The (001) facet of tetragonal Ca1 Cu4 P2 (No. 136) (film thickness 7.5 Å) was studied in r²SCAN, where its specific surface energy equals 1.11 J/m^2. The (11-20) surface of HfZrPd4In2 (P-6m2) (11.2 Å film) was studied in HSE (remark: doubtful: it includes the strain energy of another functional's geometry), where its specific surface energy equals 1.53 J/m^2. Within r²SCAN, the neutral Ti vacancy in tetragonal Se2 Si2 Ti1 Zr1 (No. 99) (48 atoms per supercell) is found to have a calculated energy gap between occupied and unoccupied states of 0.000 eV. Within HISS, the (10-10) facet of trigonal Ir1 Pd2 Te6 (No. 162) (film thickness 18.5 Å) is found to have a mean density of states in a window of roughly ±0.2 eV centred on E_F of 0.284 states/eV per atom. Within r²SCAN, rhombohedral Fe1 La2 O6 Sn1 (No. 148) (remark: not the ground state) is found to have an a-axis length of 5.810 Å and a unit-cell edge length c of 13.41 Å. tetragonal Ag1 Ti2 (No. 139) was studied in r2SCAN+SOC, where its mean density of states in a window of roughly ±0.4 eV centred on E_F equals 0.733 states/eV per atom. The (110) facet of tetragonal Sn1 Ta8 (No. 139) (film thickness 6.9 Å) was studied in r2SCAN+SOC, where its mean density of states in a window of roughly ±0.2 eV centred on E_F equals 1.351 states/eV per atom. Within PET-MAD-S 1.6 (machine-learned potential), a Cd-on-In substitution (site 3 of 3) in orthorhombic In3 N2 P1 (No. 36) (site fraction 1/12) is found to have a substitutional energy of 1.14 eV. Nb substituting for In in chalcopyrite CuInS2 (I-42d) (1 in 8) was studied in r²SCAN, where its a-axis length equals 5.510 Å, its unit-cell edge length c equals 11.12 Å, its average bond length at the dopant site (4 nearest neighbors) equals 2.425 Å and its relative change in mean atomic volume equals -0.561 %. LiCaBi (Pnma) was studied in GGA-PBEsol, where its volume per atom equals 25.2 Å³ per atom. The (10-10) facet of rhombohedral O1 Zr3 (No. 167) (film thickness 8.1 Å) was studied in r²SCAN, where its average nearest-neighbor distance equals 2.206 Å, its distance between the top and bottom atomic planes of the slab equals 6.335 Å and its shortest interatomic distance equals 2.108 Å. Within HSE06+D3, monoclinic Ca4 Cl4 O1 S3 (No. 5) is found to have a calculated E_gap of 2.15 eV. The (010) surface of Cs2AgNbS4 (Fddd) (7.0 Å film) was studied in GGA-PBEsol, where its ionization potential equals 4.64 eV. A Ge-on-C substitution in monoclinic C2 Hf4 Si1 (No. 11) (site fraction 1/8) was studied in r²SCAN, where its a-axis length equals 3.444 Å, its b lattice parameter equals 11.67 Å, its unit-cell edge length c equals 5.834 Å, its average bond length at the dopant site (6 nearest neighbors) equals 2.544 Å and its relative change in mean atomic volume equals 3.796 %. Within HSE, the (11-20) facet of rhombohedral Al6 Ni1 (No. 148) (film thickness 11.0 Å) is found to have a mean density of states in a window of roughly ±0.2 eV centred on E_F of 0.300 states/eV per atom. A sheet of Hf4Se5Te3 (Pm) (1 layer) was studied in r2SCAN+D3(BJ), where its cleavage energy equals 0.32 J/m^2. The (001) facet of tetragonal Co4 Ge6 Hf1 (No. 121) (film thickness 12.8 Å) was studied in r²SCAN, where its WF equals 5.07 eV. Within BEEF-vdW, hexagonal Ba1 Ir1 (No. 194) is found to have a mean density of states in a window of roughly ±0.4 eV centred on E_F of 1.226 states/eV per atom. monoclinic Ga2 In1 Te3 (No. 12) was studied in r2SCAN+D3(BJ), where its hole effective mass m_h* harmonically averaged over directions equals 0.422 m_0. Within r2SCAN+SOC, Ca2Pt2Ge (Fdd2) (remark: doubtful: it includes the strain energy of another functional's geometry) is found to have a formation energy of -0.99 eV/atom. ScMnPt2 (I4/mmm) was studied in r2SCAN+rVV10, where its net spin moment equals 1.12 μ_B/atom. Within BEEF-vdW, orthorhombic Co2 Si3 Ti1 Zr2 (No. 36) is found to have a mean density of states in a window of roughly ±0.4 eV centred on E_F of 0.798 states/eV per atom. monoclinic Ba2 Cu2 Hf1 S5 (No. 12) was studied in GGA-PBEsol, where its frequency of the lowest Γ-point optical mode (negative values denote imaginary frequencies) equals 52.44 cm^-1. Within HSE06+D3, a two-dimensional (2D) nanosheet of triclinic P1 S3 Zn1 (No. 2) (1L) is found to have a calculated minimum vertical band gap of 4.382 eV.